First-principles data

Within HSE, Br_I (next to 1 Bi, 4 I, 4 O and 4 Y) in a sheet of YBiO2I2 (substitution level 1/8) is found to have a calculated widest gap near the Fermi level of 2.706 eV and a calculated gap between filled and empty levels of 2.706 eV.
A neutral Mo vacancy in HfWMo2Si8 (Cmmm) (24-atom cell) was studied in BLYP, where its density of states within about 0.4 eV of the Fermi level equals 0.316 states/eV per atom.
Within MACE-MPA-0 (machine-learned potential), Ag_Mg in karrooite (MgTi2O5) (Cmcm, orthorhombic) (substitution level 1/6) is found to have a substitution energy of 6.2 eV.
Br substituting for Se in Pd3Se2 (R3) (1 in 14) was studied in MS0 (remark: doubtful: it includes the strain energy of another functional's geometry), where its substitution energy equals 1.3 eV.
Within GGA-PBEsol, V_Se[0] in trigonal Li2SrSe2 (P-3m1, trigonal) (30-atom simulation cell, with respect to the elemental phases) is found to have a formation energy of 4.5 eV.
Within r2SCAN+D3(BJ)-ATM, a neutral P vacancy (site 1 of 2) in RbNaMg2P2 (P4mm) (24-atom cell) (remark: doubtful) is found to have a net spin moment of the cell of 1 μB.
Within GGA-PBEsol, cubic NbCo2Cu (Fm-3m, cubic) (remark: without LO-TO splitting) is found to have a highest zone-center phonon frequency of 251 cm-1.
Within vdW-DF2, the monoclinic AuSn2(0 0 1) surface (C2/c, monoclinic) (6.4 Å thick) is found to have a work function of 4.6 eV.
In4GaP4As (Imm2) was studied in HSE, where its calculated band gap equals 1.3 eV.
As_Sb (next to 1 Co, 1 Rh and 2 Sb) in rhombohedral RhCo3Sb12 (R-3, rhombohedral) (substitution level 1/24) was studied in HSE, where its substitution energy equals 0.1 eV.
tetragonal MgAg2Cu (I4/mmm, tetragonal) was studied in GGA-PBEsol, where its bulk modulus equals 101 GPa.
Within LDA, Mo substituting for Sc (11-fold site) in Sc4TeSe (P21/m) (1 in 16) is found to have a density of states within about 0.4 eV of the Fermi level of 0.936 states/eV per atom.
Within HISS, the (100) surface of AgZn2AlSe4 (I-42m) (5.8 Å film) is found to have a calculated band gap of 2.6 eV.
Al substituting for Si in Hf3Si2 (P4/mbm) (1 in 12) was studied in OFR2, where its density of states within about 0.4 eV of the Fermi level equals 0.668 states/eV per atom.
O_i[0] in monoclinic Rb4IrO4 (C2/m, monoclinic) (36-atom simulation cell, with respect to the elemental phases) was studied in GGA-PBEsol, where its formation energy equals -0.6 eV.
Within GAM, V_C[0] (site 1 of 2) in a sheet of ZnB2C8N8 (supercell size: 19 atoms) is found to have a net spin moment of the cell of 2 μB and a largest spin moment on one atom of 1.298 μB.